compound; space group; functional; V/N [Å^3/atom]
Mg5Sr; P6/mmm; BLYP; 28.3